Task: estimate the PBEsol result for a (0001) surface slab of Rh3Si2 (ca. 10 Å thick, outermost rhodium exchanged for cobalt).
Answer: net moment 0.13 μB/atom

Task: estimate the rev-vdW-DF2 result for VOCl in Pmmn.
Answer: net moment 0.67 μB/atom

Q: What does LDA give for La4Mn3Co5Ge4 in R3m?
A: The net moment is 0.38 μB/atom.

Task: estimate the r2SCAN result for bcc Cr(001) surface (d_slab = 7.0 Å) (remark: doubtful).
Answer: net moment 0.83 μB/atom

Q: What does PBE give for the (010) surface of orthorhombic CoTe2 in Pnnm (9.4 Å film) (remark: doubtful)?
A: The net moment is 0.04 μB/atom.

Q: What does r2SCAN give for a (001) surface slab of FeNi (film thickness ~9 Å, {110}-oriented with respect to the parent cubic axes, Ru in place of the outermost Fe)?
A: The net moment is 1.72 μB/atom.

Q: What does vdW-DF-C09 give for an isolated sheet of tetragonal ordered W0.5Mo0.5VO5 in P-4 (1-layer-thick film)?
A: The net moment is 0.14 μB/atom.

Q: What does PBE give for tetragonal Co2FeNi2(110) surface in I4/mmm (d_slab = 3.5 Å)?
A: The net moment is 1.59 μB/atom.

Q: What does PBE give for Ba4Ru2TaNbO12 in I4/mmm?
A: The net moment is 0.11 μB/atom.

Q: What does PBE give for bcc Fe?
A: The net moment is 2.19 μB/atom.
Experimentally, it has a saturation moment per atom of 2.218 μB (0 K).

Q: What does PBE give for a (110) surface slab of HfO4V (~7 Å slab cut parallel to {100} of the tetragonal parent structure, with Se occupying the outermost O sites) (remark: doubtful)?
A: The net moment is 0.20 μB/atom.

Task: estimate the PBE+D4 result for an isolated sheet of tolbachite (Cl2Cu) (layer count 2).
Answer: net moment 0.33 μB/atom